formula  case  theory  remark  result
amorphous HfO$_{2}$ with 6.7 OH/nm²  (cyclopentadienyl)tris(dimethylamido)hafnium adsorbed on a full inhibitor layer of trimethoxy(phenyl)silane (bound by SiPh(OMe)3 + H* → SiC8H11O2* + CH4O; 2.5 per nm²), lateral cell area 1.19 nm², under 10 Pa of gas  transition-state theory on rev-vdW-DF2//r2SCAN+rVV10  not checked against measurements; one patch of a glass that a learned potential made; with estimated vibrations  lg θ$_{eq}$ for molecular adsorption at 250 °C, with no reactions considered -9.2
bare TiN(100)  reaction Co(CO)3(NO) → Co(CO)2(NO)* + CO*, 1.16 nm² cell, gas at 10 Pa  transition-state theory on r2SCAN+rVV10  this method missed its lab check on sticking probabilities; a structure isn't fully relaxed; from a constrained structure, not a true saddle; its electronic state is in doubt; the adsorbed molecule has a nearly broken bond; the product can fall back, so it assumes a further step that takes 1 s; with estimated vibrations  log10(r$_{net}$ / s⁻¹) per site at 150 °C, competing reactions neglected -4.5; log10(r$_{net}$ / s⁻¹) per site at 250 °C, competing reactions neglected -3.5; log10(r$_{net}$ / s⁻¹) per site at 350 °C, competing reactions neglected -2.8; log10(r$_{net}$ / s⁻¹) per site at 450 °C, competing reactions neglected -2.4
clean Ru(0001)  tricarbonyl(trimethylenemethane)ruthenium adsorbed on a full inhibitor layer of acetone (bound by acetone → C3H5O* + ½ H2; 4.4 per nm²), 1.57 nm² surface unit cell  transition-state theory on r2SCAN+rVV10  not checked against measurements; it binds more strongly between the inhibitors; rates may be too high at low temperature; with estimated vibrations  Arrhenius parameter E$_{a}$ of molecular desorption at 250 °C 0.61 eV; log₁₀ of the Arrhenius prefactor for desorption of the intact molecule, in s⁻¹, at 250 °C 17.6; log10 k$_{des}$ (k$_{des}$ in s⁻¹) for desorption of the intact molecule at 150 °C 10.3; log10 k$_{des}$ (k$_{des}$ in s⁻¹) for desorption of the intact molecule at 250 °C 11.7; log10 k$_{des}$ (k$_{des}$ in s⁻¹) for desorption of the intact molecule at 350 °C 12.6
methylated a-SiO$_{2}$ representing SiOCH, with surface densities of 2.8 nm⁻² for Si-CH$_{3}$ and 1.4 nm⁻² for OH  H2 adsorbed on a full inhibitor layer of butanoic acid (bound by nPrCOOH + OH* → C4H7O2* + H2O; 0.7 per nm²), 1.45 nm² surface unit cell  transition-state theory on HSE06-D3(BJ)//r2SCAN+rVV10  r2SCAN+rVV10 missed its lab check on layers' densities and losses; one patch of a glass that a learned potential made; the slab may have a lower form  Arrhenius parameter E$_{a}$ of molecular desorption at 250 °C 0.03 eV; log10 k$_{des}$ (k$_{des}$ in s⁻¹) for desorption of the intact molecule at 150 °C 11.7; log10 k$_{des}$ (k$_{des}$ in s⁻¹) for desorption of the intact molecule at 250 °C 11.8; log10 k$_{des}$ (k$_{des}$ in s⁻¹) for desorption of the intact molecule at 350 °C 11.9; log10 k$_{des}$ (k$_{des}$ in s⁻¹) for desorption of the intact molecule at 450 °C 11.9
clean W(110)  reaction LaCp3 → C15H14La* + H* (by C-H scission; LaCp3 = tris(cyclopentadienyl)lanthanum) at a full inhibitor layer of butanethiol (bound by BuSH → C4H9S* + ½ H2; 6.1 per nm²), lateral cell area 1.48 nm², under 10 Pa of gas  transition-state theory on optB88-vdW//r2SCAN+rVV10  not checked against measurements; from a constrained structure, not a true saddle; the final products' energy is unknown; the inhibitors move aside, over an unknown barrier; with estimated vibrations  log10(r$_{net}$ / s⁻¹) per site at 150 °C, competing reactions neglected -83.2; log10(r$_{net}$ / s⁻¹) per site at 250 °C, competing reactions neglected -67.8; log10(r$_{net}$ / s⁻¹) per site at 350 °C, competing reactions neglected -57.4